Calculated properties

clean Rh(111) surface, surface Rh atom (bonded to 9 Rh, and to Cl and W of the adsorbate; 0.1 Å above the adsorbate-free surface's top heavy atom; one of 2 alike) beside the adsorbed product of the step WCl4* → WCl3* + Cl* (earlier: WCl5 dissociates at its bond to Cl), coverage 1.01 × 10¹⁴ cm⁻²; r2SCAN ΔSCF on r2SCAN+rVV10 geometries (remark: its lab check passed, but had no case like this; the product may have lower forms); Rh 3d5/2 core-level binding energy (CLBE, Fermi-level reference, aligned to one measured peak) 306.78 eV; Rh 3d5/2 chemical shift referenced to the substrate's own Rh 3d5/2 line -0.44 eV; initial-state contribution to the Rh 3d5/2 core-level shift relative to the substrate peak -0.51 eV; Rh 3d5/2 core-level shift from the substrate line (final-state part only) 0.07 eV